Crystal; Space group; System; Theory; Remark; Net moment [μB/atom]
Ti2NiGa; P4/mmm; in the unit cell of Sc2NiGa; DFT-LDA; -; 0.00
Gd3ScO; Pm-3m; at 4.5 GPa; AM05+U; not the ground state; 4.41